Calculated properties

When the magnesium-lithium pair (Mg_Si–Liᵢ) in quartz (SiO₂) (P3₂21) (charge 0, spin 1/2, about C1 symmetry, nucleus: O with 2 Si at 1.59 to 1.63 Å, 2.53 Å from the atom with the most spin) is calculated with HSE, the ¹⁷O HFC principal value Aii (lowest in magnitude) is 6.67 MHz, the ¹⁷O A-tensor eigenvalue of intermediate magnitude is 6.85 MHz, the ¹⁷O principal hyperfine coupling constant (largest in magnitude) is -18.7 MHz and the core contribution to the ¹⁷O Fermi contact term is 6.80 MHz. We ran binary-encounter-Bethe (BEB) theory on G0W0 levels//ωB97X-D3(BJ) on gaseous SnH(OH)3 (name: hydridotrihydroxotin) (remark: not checked against measurements) and found that its electron ionization (EI) cross-section peak energy is 84 eV.